Computed values

oxygen on Rh(111), after 1 L of O2 at 450 K by kinetic Monte Carlo on the mean of r2SCAN and BEEF-vdW -> oxygen surface coverage 0.10 ML